Simulation summary

r²SCAN+U predicts that epsilon-diiron trioxide has a volumetric mass density of 4.97 g/cm³ and a decomposition energy ΔE_d (compound minus competing phases) of 34 meV atom⁻¹. As measured, Fe2O3 (hematite, R-3c) has a density of 5.12 g/cm³.
r²SCAN+rVV10 gives Ca2S4Sn [Cmmm] a volumetric mass density of 3.12 g/cm³, a decomposition energy ΔE_d (compound minus competing phases) of 31 meV atom⁻¹ and an E_coh of 4.50 eV/atom. Measurements on Ca2S4Sn (orthorhombic, Pnma) find a density of 2.9256 g/cm³ (calculated from X-ray cell).
r²SCAN+rVV10 gives CrLiSeTe [R3m] a volumetric mass density of 5.30 g/cm³, a decomposition energy ΔE_d (compound minus competing phases) of 36 meV atom⁻¹ and an E_coh of 3.54 eV/atom.
r²SCAN+rVV10 gives AgAu7CoCu2O2 [R3m] a volumetric mass density of 15.00 g/cm³, a decomposition energy ΔE_d (compound minus competing phases) of 42 meV atom⁻¹, an E_coh of 4.09 eV/atom and a Fermi-level density of states of 0.21 per eV per atom.
DFT-PBEsol predicts that AgCaLi [Pnma] has a volumetric mass density of 3.74 g/cm³ and a Fermi-level density of states of 0.46 per eV per atom.
DFT-PBEsol gives CuInLa [P-62m] a volumetric mass density of 7.78 g/cm³ and a Fermi-level density of states of 0.66 per eV per atom.
DFT (r2SCAN) predicts that GeO6PbTe [P312] has a volumetric mass density of 6.77 g/cm³, a decomposition energy ΔE_d (compound minus competing phases) of -36 meV atom⁻¹ and an E_coh of 4.33 eV/atom.
DFT (r2SCAN) predicts that BeBiF7Hg2 [P1] has a volumetric mass density of 7.39 g/cm³, a decomposition energy ΔE_d (compound minus competing phases) of 28 meV atom⁻¹ and an E_coh of 3.57 eV/atom.
r²SCAN+U gives MgMn2F6 [R3] a volumetric mass density of 3.39 g/cm³ and a decomposition energy ΔE_d (compound minus competing phases) of 69 meV atom⁻¹.
DFT (r2SCAN) predicts that Au2Sn [Pnma] has a volumetric mass density of 13.28 g/cm³, an E_coh of 3.43 eV/atom and a Fermi-level density of states of 0.316 per eV per atom.
DFT-PBEsol predicts that RbPd4H3 [P4/mmm] has a volumetric mass density of 7.25 g/cm³ and a Fermi-level density of states of 0.56 per eV per atom.
DFT-PBEsol predicts that AsBa3Ga3O14Si2 [P321] has a volumetric mass density of 5.22 g/cm³.
DFT (r2SCAN) gives La3RbTe4 [R-3m] a volumetric mass density of 5.59 g/cm³, a decomposition energy ΔE_d (compound minus competing phases) of 7 meV atom⁻¹, an E_coh of 4.50 eV/atom and a Fermi-level density of states of 0.46 per eV per atom.
r²SCAN+rVV10 gives Ba2HfS4 [I4/mmm] a volumetric mass density of 5.06 g/cm³, a decomposition energy ΔE_d (compound minus competing phases) of 1 meV atom⁻¹ and an E_coh of 5.61 eV/atom.
r²SCAN+rVV10 gives KGeBr3 [R3c] a volumetric mass density of 3.45 g/cm³, a decomposition energy ΔE_d (compound minus competing phases) of 23 meV atom⁻¹ and an E_coh of 3.02 eV/atom.
r²SCAN+rVV10 gives As2BaCdSn [Cmc21] a volumetric mass density of 5.67 g/cm³, a decomposition energy ΔE_d (compound minus competing phases) of 86 meV atom⁻¹ and an E_coh of 3.28 eV/atom.